Computed values

r²SCAN run on orthorhombic Cs2 Ni1 Pt2 Se4 in Fmmm, (110) surface, 11.3 Å slab finished: E_surf = 0.81 J/m²
r²SCAN run on tetragonal Au1 Cu1 Ge2 Sr1 in I-4m2, (100) surface, 8.7 Å slab finished: mean NN distance = 2.648 Å, extent of the slab's atomic coordinates along the surface normal = 7.306 Å, minimum interatomic distance = 2.479 Å